DFT results

formula	symmetry	case	functional	result
HfZrO4	I-4m2	+4.5% shear strain between [110] and [001]	PBEsol	strain energy 1.926 meV per atom; shear stress 1.002 GPa
AsCNaTi2	P4mm	-3.6% axial strain along [100] at fixed cross-section	RPBE	strain energy 11.29 meV per atom; uniaxial stress (tension positive) -4.771 GPa
MgS2Se2Zn3	P3m1	-2.25% axial strain along [0001] at fixed cross-section	MACE-MPA-0 (machine-learned potential)	strain energy 4.059 meV per atom; uniaxial stress (tension positive) -2.556 GPa
Al2InGaO6	R3	+1% biaxial strain in the (0001) plane	SevenNet-0 (machine-learned potential)	strain energy 2.608 meV per atom; average in-plane stress (σ_xx + σ_yy)/2 (tensile > 0) 4.146 GPa
Ga4SSe3	P3m1	under +3.6% shear between [11-20] and [0001]	SevenNet-l3i5+D3(BJ) (machine-learned potential)	strain energy 0.559 meV per atom; shear stress 0.211 GPa
2H-barium manganite	P6_3/mmc	(0001) biaxial strain, ε = +1.5%	MACE-MPA-0 (machine-learned potential)	strain energy 4.053 meV per atom; average in-plane stress (σ_xx + σ_yy)/2 (tensile > 0) 2.908 GPa
paraelectric lithium niobate	-	(11-20) biaxial strain, ε_∥ = -1.5%, ε_⊥ = 0	PET-OMAD-S (machine-learned potential)	strain energy 5.412 meV per atom; average in-plane stress (σ_xx + σ_yy)/2 (tensile > 0) -5.635 GPa
AsMg3P	Pmm2	(001) biaxial strain, ε = +2%	PBE+D3	strain energy 6.666 meV per atom; average in-plane stress (σ_xx + σ_yy)/2 (tensile > 0) 2.192 GPa
Fe6Co5Ni	Pmmm	-0.8% uniaxial strain along [010]	MACE-MPA-0 (machine-learned potential)	strain energy 0.354 meV per atom; uniaxial stress (tension positive) -1.234 GPa
HfO8Zr3	Pmm2	+2% axial strain along [010] at fixed cross-section	PET-MAD-S 1.6 (machine-learned potential)	strain energy 5.079 meV per atom; uniaxial stress (tension positive) 7.141 GPa
ReO3-type aluminium fluoride	-	(111) biaxial strain, ε = -0.75%	PBEsol	strain energy 1.143 meV per atom; average in-plane stress (σ_xx + σ_yy)/2 (tensile > 0) -1.607 GPa
rutile magnesium fluoride	-	(001) biaxial strain, ε = -1%	LDA	strain energy 1.348 meV per atom; average in-plane stress (σ_xx + σ_yy)/2 (tensile > 0) -2.043 GPa